LDA predicts that polar orthorhombic (Pca21) Hf0.5Zr0.5O2 with Ca on 3.12% of the cation sites and compensating vacancies on 1.56% of the O sites ((111) film at 0% biaxial strain, one quasi-random Zr16Hf15CaO63 cell, uniform polarization reversal with the polar and spacer layers swapping roles) (remark: the same calculation in r2SCAN+rVV10 missed its lab check; real films switch at far lower fields) has an intrinsic coercive field from the maximum slope of the switching path, forward of 9.6 MV/cm and an intrinsic Ec from the steepest slope of the path (backward) of 9.7 MV/cm.

LDA predicts that polar orthorhombic Hf0.5Zr0.5O2 (space group 29) with cation-site Yb at 6.25% and compensating O vacancies on 1.56% of the O sublattice (zero pressure, single Hf15Zr15Yb2O63 SQS realization, uniform (no nucleation or domain walls) switching through the tetragonal phase) (remark: the same calculation in r2SCAN+rVV10 missed its lab check; real films switch at far lower fields) has an intrinsic coercive field from the maximum slope of the switching path, forward of 9.7 MV/cm and an intrinsic Ec from the steepest slope of the path (backward) of 8.8 MV/cm.

LDA predicts that polar orthorhombic ZrO2 (space group 29) with cation-site Mg at 9.38% and compensating O vacancies on 4.69% of the O sublattice (fully relaxed, one Zr29Mg3O61 SQS, uniform shift-across (SA) switching path through Pbcm, O passing through the cation planes) (remark: the same calculation in r2SCAN+rVV10 missed its lab check; a more distorted form of the stress-free polar phase is lower; real films switch at far lower fields) has an intrinsic coercive field from the maximum slope of the switching path, forward of 17.2 MV/cm and an intrinsic Ec from the steepest slope of the path (backward) of 11.7 MV/cm.

r2SCAN+rVV10 gives polar orthorhombic (Pca21) ZrO2 with Lu on 12.5% of the cation sites and Ta on 12.5% of the cation sites (stress-free, one quasi-random Zr24Lu4Ta4O64 cell, uniform polarization reversal with the polar and spacer layers swapping roles) (remark: this method missed its lab check; another path to the same state is lower; real films switch at far lower fields) an intrinsic coercive field from the maximum slope of the switching path, forward of 13.1 MV/cm and an intrinsic Ec from the steepest slope of the path (backward) of 13.7 MV/cm.

LDA gives Al,Sc-codoped polar orthorhombic (Pca2_1) ZrO2 with Al on 3.12% and Sc on 3.12% of the cation sites and compensating vacancies on 1.56% of the O sites (zero pressure, single Zr30AlScO63 SQS realization, uniform (no nucleation or domain walls) switching through the tetragonal phase) (remark: the same calculation in r2SCAN+rVV10 missed its lab check; real films switch at far lower fields) an intrinsic coercive field from the maximum slope of the switching path, forward of 10.5 MV/cm and an intrinsic Ec from the steepest slope of the path (backward) of 8.5 MV/cm.

LDA gives o-HfO2:Zr (Pca2₁, 75% of cations) with the dopants filling successive neighbouring cation planes stacked along [010] (mechanically free, Zr24Hf8O64 cell, homogeneous polarization reversal along the pathway through the tetragonal polymorph) (remark: the same calculation in r2SCAN+rVV10 missed its lab check; real films switch at far lower fields) an intrinsic coercive field from the maximum slope of the switching path, forward of 12.9 MV/cm and an intrinsic Ec from the steepest slope of the path (backward) of 12.9 MV/cm.

LDA predicts that wurtzite AlN with Zn on 8.33% of the cation sites and Si on 8.33% of the cation sites ((0001) film at +3% biaxial strain, one quasi-random Al40Zn4Si4N48 cell, uniform polarization reversal through the layered hexagonal structure) (remark: the same calculation in r2SCAN+rVV10 missed its lab check; real films switch at far lower fields) has an intrinsic coercive field from the maximum slope of the switching path, forward of 23.4 MV/cm and an intrinsic Ec from the steepest slope of the path (backward) of 23.9 MV/cm.

PBEsol gives polar orthorhombic ZrO2 (space group 29) with cation-site La at 6.25% and compensating O vacancies on 1.56% of the O sublattice (zero pressure, single Zr30La2O63 SQS realization, uniform (no nucleation or domain walls) switching through the tetragonal phase) (remark: the same calculation in r2SCAN+rVV10 missed its lab check; real films switch at far lower fields) an intrinsic coercive field from the maximum slope of the switching path, forward of 8.1 MV/cm and an intrinsic Ec from the steepest slope of the path (backward) of 3.7 MV/cm.